HSE06 hybrid DFT gives the Ru_{i} defect in monoclinic HfO2 (charge +3, spin 1/2, about Ci symmetry, nucleus: Ru with 6 O at 1.98 to 2.18 Å and 2 Hf at 2.58 Å, part of the defect and with the most spin) (remark: not checked against measurements) a ¹⁰¹Ru quadrupole coupling constant CQ of 188 MHz and a quadrupolar asymmetry parameter ηQ of 0.52.